Simulation summary

With MACE-MPA-0 (machine-learned potential), we obtain for ScAlNb2O8 [C222] an atomic volume of 13 Å³ per atom.

With PBE+D3(BJ), we obtain for Se8Sn3Ta [P2/m, No. 10] an atomic volume of 25 Å³ per atom.